Calculated properties

r2SCAN with HSE06 band edges predicts that the Ge_i defect in Sr7GeN6 (No. 60) (equilibrated with the crystal's decomposition phases) has a defect formation energy at the valence band maximum (q = +4) of -0.75 eV, a defect formation energy at the valence band maximum (q = +3) of 0.32 eV and a defect formation energy at the valence band maximum (q = +2) of 0.33 eV.

r2SCAN predicts that 15R-SiC (remark: signs depend on the cell's orientation) has an optical-phonon contribution to the Pockels tensor element r13 of -0.27 pm/V, an optical-phonon contribution to the Pockels tensor element r33 of 0.68 pm/V and an optical-phonon contribution to the Pockels tensor element r22 of 0.07 pm/V.